Computed values

compound & symmetry & system & method & remark & result \\
\hline
trigonal CoFeO$_{2}$ & P$\bar{3}$m1, no. 164 & - & DFT-PBE & doubtful: it includes the strain energy of another functional's geometry & total-energy difference E − E(ordered P3m1) 6.324 meV/atom \\
orthorhombic Al$_{3}$PN$_{2}$ & Cmc2$_{1}$, no. 36 & -1.5% uniaxial strain along [001] & DFT-PBE & - & cell length a 10.23 Å; b 5.815 Å; c 5.292 Å; ρ 2.951 g/cm3; average nearest-neighbor distance 1.990 Å; shortest bond length from N to its first coordination sphere 1.912 Å \\
tetragonal NbTa$_{2}$C$_{3}$ & I4/mmm, no. 139 & - & DFT-PBE & - & N(E) within ~0.2 eV of E$_{F}$ 0.286 states/eV per atom; Hill shear modulus 205.7 GPa; Young's modulus (Voigt–Reuss–Hill average) 507.1 GPa; elastic stiffness c11 589.0 GPa; elastic stiffness c12 253.1 GPa; elastic stiffness c13 118.6 GPa \\
orthorhombic MoZr$_{3}$N$_{4}$ & Cmmm, no. 65 & at 3 GPa & DFT-PBEsol & - & N(E) within ~0.2 eV of E$_{F}$ 0.314 states/eV per atom \\
rhombohedral GaInPSb & R3m, no. 160 & -1.5% biaxial strain in the (0001) plane & PET-OMAD-S (machine-learned potential) & without LO-TO splitting & ω$_{max}$(Γ) 334 cm⁻¹ \\
rhombohedral Al$_{2}$Ga$_{3}$N$_{5}$ & R3m, no. 160 & +1.5% biaxial strain in the (0001) plane & DFT-PBEsol & - & harmonic average of the effective mass of holes over crystal directions 0.504 m₀; total energy per atom referenced to zero strain 6.865 meV/atom; mean biaxial stress (tension positive) 6.591 GPa \\
tetragonal NiRuGdSi$_{2}$ & I$\bar{4}$m2, no. 119 & +2.25% uniaxial strain along [001], other dimensions held & LDA (VWN) & - & net magnetization 1.41 μ_B/atom \\
CuPt-ordered AlGaAs2 & R3m & - & DFT (LDA) & - & theoretical energy band gap 0.72 eV \\